* MgZrCoNi (space group F-43m): r2SCAN + spin-orbit coupling anisotropy constant K -0.17 MJ/m³, magneto-crystalline anisotropy energy E_MCA -0.064 meV per magnetic atom
* YFe4As2 (space group P42/mnm, #136): r2SCAN + spin-orbit coupling anisotropy constant K -0.28 MJ/m³, magneto-crystalline anisotropy energy E_MCA -0.047 meV per magnetic atom
* CsLaMnS3 (space group Cmcm, #63): r2SCAN + spin-orbit coupling anisotropy constant K 0.0010 MJ/m³, magneto-crystalline anisotropy energy E_MCA 0.0011 meV per magnetic atom
* MnTi2S6 (space group P-3m1, #164): r2SCAN + spin-orbit coupling anisotropy constant K -0.073 MJ/m³, magneto-crystalline anisotropy energy E_MCA -0.077 meV per magnetic atom
* Zr5NbMn6 (space group Immm, #71): r2SCAN + spin-orbit coupling anisotropy constant K 0.37 MJ/m³
* MgVP2O7 (space group C2, #5): r2SCAN + spin-orbit coupling anisotropy constant K 0.0089 MJ/m³, magneto-crystalline anisotropy energy E_MCA 0.0067 meV per magnetic atom
* MgZr3Mn2 (space group P4/mmm, #123): r2SCAN + spin-orbit coupling anisotropy constant K -0.0074 MJ/m³, magneto-crystalline anisotropy energy E_MCA -0.0028 meV per magnetic atom
* CrRu5Ga4 (space group P4/mmm, #123): r2SCAN + spin-orbit coupling anisotropy constant K 0.74 MJ/m³, magneto-crystalline anisotropy energy E_MCA 0.61 meV per magnetic atom
* V4Cr2Mn3 (space group P-3m1): r2SCAN + spin-orbit coupling anisotropy constant K -0.036 MJ/m³, magneto-crystalline anisotropy energy E_MCA -0.0029 meV per magnetic atom
* Fe2Ir9Cu (space group P4/mmm, #123): r2SCAN + spin-orbit coupling anisotropy constant K 4.36 MJ/m³, magneto-crystalline anisotropy energy E_MCA 2.2 meV per magnetic atom
* V6Mn5Fe (space group Immm, #71): r2SCAN + spin-orbit coupling anisotropy constant K 0.019 MJ/m³, magneto-crystalline anisotropy energy E_MCA 0.0015 meV per magnetic atom
* Ti2TaCo (space group P4/mmm, #123): r2SCAN + spin-orbit coupling anisotropy constant K 0.82 MJ/m³, magneto-crystalline anisotropy energy E_MCA 0.32 meV per magnetic atom
* Mn2FeRu (space group P4mm): r2SCAN + spin-orbit coupling anisotropy constant K -2.09 MJ/m³, magneto-crystalline anisotropy energy E_MCA -0.23 meV per magnetic atom
* Co3GaAl2 (space group P4/mmm, #123): r2SCAN + spin-orbit coupling anisotropy constant K 0.14 MJ/m³, magneto-crystalline anisotropy energy E_MCA 0.020 meV per magnetic atom
* YMnAl4 (space group Pmma): r2SCAN + spin-orbit coupling anisotropy constant K 0.0022 MJ/m³, magneto-crystalline anisotropy energy E_MCA 0.0014 meV per magnetic atom
* Ba3EuI8 (space group I4/mmm, #139): r2SCAN + spin-orbit coupling anisotropy constant K -0.0019 MJ/m³, magneto-crystalline anisotropy energy E_MCA -0.0065 meV per magnetic atom